First-principles data

compound, symmetry, case, theory, average displacement of first-nearest-neighbor atoms away from the defect site [Å], maximum atomic displacement in the host lattice [Å]
YCu4P2, No. 136, "neutral point defect Cu_Y, 28-atom host supercell", r2SCAN, -0.006, 0.112